Calculated properties

Compound, Case, Method, Remark, "Impurity segregation energy from substitutional solution in bulk molybdenum, energetically most favourable site (negative if bound) [eV]"
bcc Mo Σ11 (332)[1-10] symmetric tilt grain boundary containing S, 0.93 nm² per solute atom, RPBE, the same calculation in r2SCAN missed its lab check, -1.96